## an O vacancy with added N near the interface of amorphous HfO2 on amorphous SiO2, 0.3 Å into the amorphous HfO2 from interface 1
r2SCAN results
remark: one site in one model; the glass itself may hold the carrier; the same calculation in HSE06 missed its lab check
+2/+1 trap level above the valence band edge of amorphous HfO2: 0.20 eV
+1/-1 trap level above the valence band edge of amorphous HfO2: 0.77 eV